DFT results

a cluster of 6 ruthenium atoms on the otherwise adsorbate-free (110) face of rutile TiO$_{2}$ (lowest form found, unreacted with the surface) was studied in rev-vdW-DF2 (remark: the same calculation in r2SCAN+rVV10 missed its lab check; depends on the slab's thickness), where its island binding energy per atom with respect to well-separated adatoms (> 0 if bound) equals 2.25 eV, its adatom detachment energy (one atom, final state an isolated adatom) equals 3.51 eV, its energy per atom above the bulk-metal reference equals 2.15 eV, its binding energy per atom relative to free atoms (positive = bound) equals 5.01 eV, its energy required to break up into separate 4- and 2-atom clusters on the surface equals 3.79 eV and its energy required to break up into separate 3- and 3-atom clusters on the surface equals 4.80 eV.